Simulation summary

compound	space group	case	functional	remark	plasma energy of the conductivity under 0.5 eV by DMFT [eV]
westerveldite (AsFe)	-	-	r2SCAN+DMFT at 600 K with no U on the anions and a fixed double counting, paramagnetic, from the conductivity under 0.5 eV	-	2.99
As2Fe2K	I4/mmm, tetragonal	-	r2SCAN+DMFT at 600 K with no U on the anions and a fixed double counting, paramagnetic, from the conductivity under 0.5 eV	as a metal, which may be false	2.40
N2Ti3	Immm, orthorhombic	-	r2SCAN+DMFT at 600 K with no U on the anions, paramagnetic, from the conductivity under 0.5 eV	-	4.24
Co2GeTb2	Cmmm, orthorhombic	double counting: fixed, bands: r2scan, kelvin: 600, wavelength: 5000	r2SCAN+DMFT at 600 K with a fixed double counting, paramagnetic, from the conductivity under 0.5 eV	-	4.30
CNTi2	R-3m, rhombohedral	-	r2SCAN+DMFT at 600 K with no U on the anions, paramagnetic, from the conductivity under 0.5 eV	-	5.87
Tb2Fe17C2	C2/m	-	r2SCAN+DMFT at 600 K with a fixed double counting, paramagnetic, from the conductivity under 0.5 eV	-	4.57
Co2Ge	Pnma, orthorhombic	-	r2SCAN+DMFT at 600 K with a fixed double counting, paramagnetic, from the conductivity under 0.5 eV	-	3.76
Sr2CoNiGe2N	Cm	double counting: fixed, bands: r2scan, kelvin: 600, wavelength: 5000	r2SCAN+DMFT at 600 K with no U on the anions and a fixed double counting, paramagnetic, from the conductivity under 0.5 eV	-	3.66
Mn3CoSi4	R3	-	r2SCAN+DMFT at 600 K with a fixed double counting, paramagnetic, from the conductivity under 0.5 eV	-	2.77
N8Sc3Ti5	R-3m, rhombohedral	-	r2SCAN+DMFT at 600 K with no U on the anions, paramagnetic, from the conductivity under 0.5 eV	-	5.92
GaMn6Sn5Zr	P-6m2, hexagonal	-	r2SCAN+DMFT at 600 K with a fixed double counting, paramagnetic, from the conductivity under 0.5 eV	-	3.31
O5Ti4	I4/m, tetragonal	-	r2SCAN+DMFT at 600 K with no U on the anions, paramagnetic, from the conductivity under 0.5 eV	-	4.29
Mn2As	P4/nmm	-	r2SCAN+DMFT at 600 K with no U on the anions and a fixed double counting, paramagnetic, from the conductivity under 0.5 eV	-	3.00
ZrFeCo	Imma	-	r2SCAN+DMFT at 600 K with a fixed double counting, paramagnetic, from the conductivity under 0.5 eV	-	4.34
Mn3Al5	I4/mmm	double counting: fixed, kelvin: 600, wavelength: 300	r2SCAN+DMFT at 600 K with a fixed double counting, paramagnetic, from the conductivity under 0.5 eV	-	3.49
B2 AlCo	-	double counting: fixed, bands: r2scan, kelvin: 600, wavelength: 5000	r2SCAN+DMFT at 600 K with a fixed double counting, paramagnetic, from the conductivity under 0.5 eV	-	4.04
CN7Ti8	Fm-3m, cubic	-	r2SCAN+DMFT at 600 K with no U on the anions, paramagnetic, from the conductivity under 0.5 eV	-	6.70
FeMn2Sn3	Cmmm, orthorhombic	-	r2SCAN+DMFT at 600 K with a fixed double counting, paramagnetic, from the conductivity under 0.5 eV	-	3.19
MnOs	P-6m2, hexagonal	j: 1.2, double counting: fixed, bands: r2scan, kelvin: 600, wavelength: 5000	r2SCAN+DMFT at 600 K with J = 1.2 eV and a fixed double counting, paramagnetic, from the conductivity under 0.5 eV	-	5.60
Ti4ZnN2	Cmcm	-	r2SCAN+DMFT at 600 K with no U on the anions, paramagnetic, from the conductivity under 0.5 eV	-	3.57
lithiated spinel LiO2Ti	-	-	r2SCAN+DMFT at 600 K with no U on the anions, paramagnetic, from the conductivity under 0.5 eV	-	3.02
B3FeTa	Cmcm, orthorhombic	double counting: fixed, kelvin: 600, wavelength: 555	r2SCAN+DMFT at 600 K with a fixed double counting, paramagnetic, from the conductivity under 0.5 eV	-	3.82
B4CrGd	Pbam, orthorhombic	double counting: fixed, kelvin: 600, wavelength: 633	r2SCAN+DMFT at 600 K with a fixed double counting, paramagnetic, from the conductivity under 0.5 eV	-	1.78
CaNiN	P42/mmc	double counting: fixed, bands: r2scan, kelvin: 600, wavelength: 633	r2SCAN+DMFT at 600 K with no U on the anions and a fixed double counting, paramagnetic, from the conductivity under 0.5 eV	-	3.72